Nb4Sn3O16 in C2/m | HSE06 hybrid DFT | calculated minimum direct energy gap 4.64 eV | mass density 5.77 g/cc | decomposition energy ΔE_d (compound minus competing phases) 64 meV/atom
Pb2Sc5Hf2N6 in P63/mmc | r2SCAN meta-GGA | E_f -1.70 eV/atom
MgCs2GeTe4 in I-42m | HSE06+D3 | calculated minimum direct energy gap 1.94 eV | calculated E_g^SOC 1.22 eV | mass density 5.13 g/cc | decomposition energy ΔE_d (compound minus competing phases) -5 meV/atom
MoZr15O6N18 in R3 | r2SCAN meta-GGA | modulus of rigidity (G) 97 GPa | Young's modulus 251 GPa
Gd8PbO13 in P21/m | r2SCAN meta-GGA | mass density 8.42 g/cc | E_coh per atom 6.71 eV/atom
Zn2Tl3KB4O10 in P-1 | HSE06 hybrid DFT | calculated minimum direct energy gap 4.01 eV
VZr2CrN4 in Cm | r2SCAN meta-GGA | calculated energy band gap 0.00 eV
Ni5B2 in C2/c | r2SCAN meta-GGA | E_f -0.26 eV/atom
InHfIr2(331) in Fm-3m | DFT (PBEsol) | surface energy σ 1.70 J/m²
Er2Pd6Be in Fm-3m | r2SCAN meta-GGA | K_0 146 GPa
Ru4TiSi5(001) in P4/mmm | r2SCAN meta-GGA | work function Φ 5.31 eV
ordered Ga0.25Al0.75Sb in Pmn21 | r²SCAN+rVV10 | mass density 4.56 g/cc | decomposition energy ΔE_d (compound minus competing phases) 11 meV/atom | E_coh per atom 3.40 eV/atom
MgCu2SiTe4 in I-42m | r2SCAN meta-GGA | average volume per atom 27.7 Å3/atom
Re2W3Ta2Sc2(10-12) in P-3m1 | r²SCAN+rVV10 | surface energy σ 3.21 J/m²
Rh2Th2O7 in Fd-3m | r²SCAN+U | net magnetic moment μ 0.00 Bohr magnetons per atom
ZrTl4Te4(11-20) in R-3 | r²SCAN+rVV10 | ionisation energy 4.25 eV